DFT results

Task: estimate the r2SCAN result for tetragonal TiWGeSi3 (P4mm).
Answer: volume per atom 14 Å³/atom